We ran HSE06 on rhombohedral Cs2LiInCl6 (R-3m, rhombohedral) and found that its calculated least direct gap is 4.83 eV and its calculated band gap with spin-orbit coupling is 4.83 eV.
When orthorhombic TiIrZn (Cmcm, orthorhombic) is calculated with r²SCAN, the formation energy is -0.69 eV per atom.
We ran r²SCAN on orthorhombic AcCuPu2N4 (Cmcm, orthorhombic) and found that its magnetisation is 0.78 T and its spin polarisation at Fermi level is 100 %.
When orthorhombic CsSc2F7 (Cmmm, orthorhombic) is calculated with r²SCAN, the electron effective mass is 2.70 electron masses.
We ran r²SCAN on monoclinic MgAu3Zn (P21/m, monoclinic) and found that its plasma frequency is 7.05 eV, its rms Fermi velocity is 11.6 ×10⁵ m/s, its resistivity times mean free path is 11.8 ×10⁻¹⁶ Ω m², its lowest plasma frequency is 5.99 eV, its highest plasma frequency is 7.74 eV and its resistivity times mean free path along best axis is 9.92 ×10⁻¹⁶ Ω m².
We ran HSE06 on SrNi3Si2 (P63/mmc) and found that its calculated band gap is 0.00 eV.
When orthorhombic Nb2O5 (niobium pentoxide) (P212121, orthorhombic) is calculated with r²SCAN, the bulk modulus is 56 GPa.
When orthorhombic Sr2IrPdAl4 (Amm2, orthorhombic) is calculated with r²SCAN, the shear modulus is 36.5 GPa, the Young's modulus is 91.3 GPa, the Poisson ratio is 0.25, the density is 5.40 g/cm³, the hydrostatic bulk modulus is 57.6 GPa and the universal anisotropy index is 0.84.